Calculated properties

Task: estimate the r2SCAN ΔSCF on r2SCAN+rVV10 geometries result for an S atom (in SH; bonded to H, and to Si of the surface; donating an H bond to N) of the adsorbed product of the step NH2* + H2S → SH* + NH3 on β-Si3N4(10-10) with 4.5 NH2 and 4.5 NH per nm² (coverage 0.76 per nm²) (remark: its lab check passed, but had no case like this; the product may have lower forms).
Answer: core-level S 2p3/2 binding energy (from the vacuum level of the adsorbate-free surface, calibrated to one measured line) 166.06 eV